Simulation summary

Q: What does harmonic transition-state theory on RPBE//rev-vdW-DF2 give for the reaction Pt(CH3)(CO)* → Pt(CH3)* + CO* on Si-terminated PtSi(011) (axes b < a < c) (remark: a pose with a barely broken bond is lower)?
A: The 200 °C forward rate constant, log10(k/s⁻¹) is 1.1, the 300 °C forward rate constant, log10(k/s⁻¹) is 3.1 and the 400 °C forward rate constant, log10(k/s⁻¹) is 4.5.

Task: estimate the hybrid DFT (HSE06) result for interstitial H in ZnInGaO4 [R3m] (ordered model, charge +1) (remark: its small supercell probably lowers the symmetry; rough, as an atom is too loosely held to be harmonic).
Answer: smallest eigenvalue of the on-site force-constant matrix of H 1.8 eV/Å², on-site force constant of H along the intermediate principal axis 1.8 eV/Å² and on-site spring constant k_max of hydrogen in the direction of greatest stiffness 50.4 eV/Å²

Q: What does optB88-vdW//rev-vdW-DF2 give for the surface reaction cyclo[C(CH2CH3)CH2CH2CH2CH2](ads) → cyclo[C(CH2CH3)CH2CH2CH2CH](ads) + H(ads) on Mo(110) (remark: the same calculation in rev-vdW-DF2 missed its lab check)?
A: The forward activation barrier from the adsorbed reactant is 0.17 eV.

Q: What does DD-PBE0 give for one added water molecule (whole or as two hydroxyls) in amorphous In-Zn oxide (In:Zn = 1:1) (remark: a learned potential made the glass; not checked against measurements, and a related check on crystals missed)?
A: The standard deviation over sites beside voids of the energy as two hydroxyls less that as the whole molecule is 0.46 eV.

Task: estimate the rev-vdW-DF2//r2SCAN+rVV10 result for VCl4 adsorbate on the (101) surface of α-cristobalite SiO2 with a single silanol coverage of 4.9 per nm² (associative (non-dissociative) adsorption at 0.61 nm⁻²) (remark: the same calculation in r2SCAN+rVV10 missed its lab check).
Answer: electronic adsorption energy ΔE_ads, exothermic negative -0.51 eV

Task: estimate the DD-PBE0 result for N_O in amorphous Ga-Zn oxide (Ga:Zn = 1:1) (O site originally coordinated by Ga (1.79 Å) and two Zn (1.90 and 1.95 Å)) (remark: a learned potential made the glass; not checked against measurements, and a related check on crystals missed; a single hole may be bound too weakly; one site in one model; includes a lasting rearrangement of the glass).
Answer: (0/1+) CTL below the CBM 1.95 eV and (0/1+) CTL above the VBM 2.16 eV

Q: What does r2SCAN+rVV10 give for Er-substituted wurtzite GaN (50% cation-site substitution) (zero stress, one Ga24Er24N48 special quasirandom structure (SQS))?
A: The effective number of nearest neighbors of Ga is 3.9, the mean bond distance of Ga to its bonded neighbours is 1.975 Å, the effective number of nearest neighbors of Er is 4.1, the mean bond distance of Er to its bonded neighbours is 2.235 Å, the effective number of nearest neighbors of N is 3.6 and the mean bond distance of N to its bonded neighbours is 2.067 Å.

Q: What does rev-vdW-DF2 give for Si2Cl6 on (010)-oriented NiSi with a mixed Ni/Si terminating layer (crystal axes chosen so that b < a < c)?
A: The maximum Cl-Si bond length within the adsorbate is 2.06 Å and the intra-adsorbate Si–Si bond length is 2.37 Å.

Task: estimate the DFT (r2SCAN) result for the recoil ejection of Cl from the surface of H-covered Si(111) (one H on each first-layer Si) after incorporating 1.7 HCl units per nm² of surface (Cl bonded to 1 surface Si atom and 0.26 Å lower than the highest atom, initial velocity along the outward normal, 1.15 nm² supercell, T = 0 K) (remark: Bader's method divides the host's own bonds unreliably).
Answer: mean Bader charge on the bonded Si neighbors before the kick 0.45 e

Q: What does r2SCAN+rVV10 give for the reaction 1/2 Cl2(g) → Cl(surface) on clean Ag(111) surface after uptake of 13.9 Cl atoms/nm² (0.86 nm² slab cell) (remark: this method missed its lab check; a rebuilt layer, which a real surface needn't reach)?
A: The average reaction energy from zero to this coverage is -1.52 eV and the mean differential reaction energy over the coverage step from 10.4 per nm² to this coverage is -1.28 eV.

Task: estimate the r2SCAN+rVV10 result for C2H2 on Si0.5Ge0.5(100)-(2×1):H, one H on every dimer atom (associative (non-dissociative) adsorption at 0.82 nm⁻²) (remark: one random arrangement of the alloy; at best metastable, as a reacted form is lower in r2SCAN+rVV10).
Answer: shortest non-bonded adsorbate H to surface H distance 2.44 Å, largest change in C–C bond distance upon adsorption 0.001 Å and largest adsorption-induced change in C-H bond length 0.000 Å

Q: What does harmonic transition-state theory on RPBE//rev-vdW-DF2 give for the reaction SiF* + H* → HF* + Si* on Si-terminated MnP-type RhSi(011) (axes b < a < c)?
A: The log10 k_fwd (s⁻¹ per site, unit coverages) at 200 °C is -6.3, the log10 k_fwd (s⁻¹ per site, unit coverages) at 300 °C is -2.9, the log10 k_fwd (s⁻¹ per site, unit coverages) at 400 °C is -0.5 and the common logarithm of the rate constant of the back reaction in s⁻¹ per site, at 300 °C and unit coverages is 6.7.

Q: What does PBE0-D3(BJ)/SMD//B3LYP-D4 with 12 explicit outer waters give for the reaction [TiO(OH)4]²⁻ + C3H4O4 ⇌ [TiO(C3H2O4)(OH)2]²⁻ + 2 H2O in aqueous solution (ligand, in any protonation state: malonate) (remark: not checked against measurements, and ωB97M-V/SMD's mean absolute error on binding constants is 1.8 log units)?
A: The logarithmic equilibrium constant log K at 25 °C is 15.4.

Q: What does binary-encounter-Bethe (BEB) theory on Hartree-Fock orbitals with an ωB97M-V threshold give for gaseous SiFI2 (name: fluorodiiodosilyl radical) (remark: not checked against measurements)?
A: The total electron-impact ionization cross section at 70 eV is 13.4 Å², the total electron-impact ionization cross section at 100 eV is 12.5 Å², the total electron-impact ionization cross section at 200 eV is 9.35 Å², the total electron-impact ionization cross section at 500 eV is 5.28 Å² and the total electron-impact ionization cross section at 1000 eV is 3.15 Å².

Q: What does DFT (r2SCAN) give for silver at the coincidence-site-lattice interface between copper (111) and tantalum-terminated rock-salt TaN(111) (0.72 nm² of interface per solute atom, surface cell ratio 13:9, relative rotation 13.9°, residual TaN strain -2.3% / -2.3%) (remark: this method missed its lab check; an idealized interface, with no sites tried inside the TaN; the partner has distorted; the conductor would break within itself first)?
A: The Δ(2γ_int) per solute atom in the Rice-Wang model, solute on the Cu fracture surface (negative = embrittling) is -0.45 eV and the work of separation with solute minus that without, per area (solute on the Cu side of the fracture) is -0.10 J m-2.

Task: estimate the scalar-relativistic CCSD(T) result for the isolated neutral Al–Br diatomic system (energies in the center-of-mass system, collision at zero impact parameter, lowest state found) (remark: not checked against measurements).
Answer: r_min at 1 eV 1.674 Å, r_min at 3 eV 1.611 Å, r_min at 10 eV 1.466 Å, r_min at 30 eV 1.255 Å, r_min at 100 eV 0.955 Å and r_min at 300 eV 0.709 Å

Q: What does rev-vdW-DF2 give for the elementary step NH3(ads) + I(ads) → NH2(ads) + HI(ads) on the Al-terminated (110) surface of Al3Ti (remark: this method missed its lab check; a lower minimum lies just before the saddle)?
A: The E_act vs. separately adsorbed reactants is 1.45 eV.

Task: estimate the HSE06 on r2SCAN geometries result for a Ga atom (bonded to 5 O; 2.44 Å from the defect) at an O vacancy (charge +2; the missing O was bonded to 3 Ga; nearest metals Ga at 1.9 Å, Ga at 1.9 Å, Ga at 2.4 Å, Zn at 2.7 Å and Zn at 3.1 Å) in amorphous In-Ga-Zn oxide (In:Ga:Zn = 1:3:2) (remark: such values missed their lab check; a learned potential made the glass).
Answer: ⁷¹Ga quadrupole coupling C_Q (eQV_zz/h) 21.1 MHz

Task: estimate the DFT (LDA) result for polar Pca2₁ orthorhombic Hf0.5Zr0.5O2 ((001) film, biaxial strain ε = +2%, one quasi-random cation arrangement in a Hf16Zr16O64 cell) (remark: not checked against measurements).
Answer: ⟨ε^S⟩, static relative permittivity 24.9, clamped out-of-plane dielectric constant of the film (static) 24.6, tr(ε∞)/3 5.34, static k value along the long a-axis at fixed strain 21.6, ε22(0), electronic plus ionic, at fixed strain 28.4 and εcc(0) at fixed strain, c being the polar axis 24.6

Q: What does B2GP-PLYP-D3(BJ)//ωB97X-D3(BJ) give for the splitting of a free CClBr molecule into neutral CBr and Cl fragments (remark: not checked against measurements)?
A: The D_0 is 3.29 eV.

Task: estimate the hybrid DFT (HSE06) result for Sr2Rh5B4 [Fmmm, No. 69] (structure optimized with r2SCAN, axes chosen so that c > b > a).
Answer: ballistic conductance per unit area across the (001) plane 0.350 ×10¹⁵ S/m², ballistic conductance per unit area across the (100) plane 0.360 ×10¹⁵ S/m², ballistic conductance per unit area across the (010) plane 0.322 ×10¹⁵ S/m², ballistic conductance per unit area across the (110) plane 0.359 ×10¹⁵ S/m², ballistic conductance per unit area across the (101) plane 0.364 ×10¹⁵ S/m² and ballistic conductance per unit area across the (011) plane 0.357 ×10¹⁵ S/m²

Task: estimate the one-shot HSE06 on r2SCAN+rVV10 orbitals and geometries result for a free-standing HfO2 slab (parent phase: antipolar orthorhombic Pbca, orientation: (210), cation layers: 5) (bare slab, Miller indices for a 10.0 × 5.2 × 5.0 Å cell) (remark: not checked against measurements; the k-mesh can miss a band edge).
Answer: ionisation energy on the higher-vacuum-level side 6.29 eV, surface ionization potential on the side where the vacuum level lies lower 6.20 eV, χ (face with higher E_vac) 1.55 eV, electron affinity (E_vac − EC), lower-E_vac surface 1.46 eV and calculated E_gap (counting any surface states) 4.8 eV

Q: What does LAK on r2SCAN geometries give for an In atom (with a share of the trapped electrons; neighbours O at 2.13, 2.16, 2.16, 2.29 and 2.30 Å; nearest metal Zn at 2.89 Å; 2.92 Å from the defect) at an O vacancy holding one H (charge -1; as H on metal; the missing O was bonded to 2 In and 2 Ga; nearest metals In at 2.0 Å, In at 2.3 Å, Ga at 2.3 Å, Ga at 2.3 Å and In at 2.9 Å) in amorphous In-Ga-Zn-O (In:Ga:Zn = 3:2:1) (remark: such values missed their lab check, which had only other elements; a learned potential made the glass; it may ionize in a larger cell; metals trap two of the electrons, and in HSE06 such forms are almost never as stable as charge +1; the sign means little, as η is near 1)?
A: The C_Q(¹¹⁵In) is -125 MHz and the ηQ is 0.94.

Task: estimate the r2SCAN-D4//ωB97X-D3(BJ) result for the gas-phase DEA reaction MnI2 + e⁻ → MnI + I⁻ (remark: not checked against measurements).
Answer: 0 K thermochemical threshold energy 0.24 eV